DFT results

compound & theory & remark & refractive index at 1550 nm \\
\hline
melt-quenched amorphous GeSiAsTe (atomic ratio Ge:Si:As:Te = 27:12:29:32) & r2SCAN with HSE06's shift & a learned potential made the glass & 4.229 \\
amorphous Ge30Si16S27Se27 & r2SCAN with HSE06's shift & a learned potential made the glass & 2.744 \\
amorphous Ge34Te36Se30 & r2SCAN with HSE06's shift & a learned potential made the glass & 3.703 \\
melt-quenched amorphous SiTe (atomic ratio Si:Te = 46:54) & r2SCAN with HSE06's shift & a learned potential made the glass & 3.135 \\
melt-quenched amorphous SbTeS (atomic ratio Sb:Te:S = 40:24:36) & r2SCAN with HSE06's shift & a learned potential made the glass & 3.585 \\
melt-quenched amorphous GeSbSeS (atomic ratio Ge:Sb:Se:S = 26:12:43:19) & r2SCAN with HSE06's shift & a learned potential made the glass & 2.711 \\
amorphous Ge29Te47S24 & r2SCAN with HSE06's shift & a learned potential made the glass & 3.429 \\
melt-quenched amorphous SnGeSbTe (atomic ratio Sn:Ge:Sb:Te = 13:11:25:51) & r2SCAN with HSE06's shift & a learned potential made the glass & 5.081 \\